Calculated properties

Formula & Symmetry & Method & Remark & E$_{form}$ [eV/atom] \\
\hline
ordered Mg$_{0.5}$Cd$_{0.5}$Se & R3m, No. 160 & PBEsol & doubtful: it includes the strain energy of another functional's geometry & -0.88 \\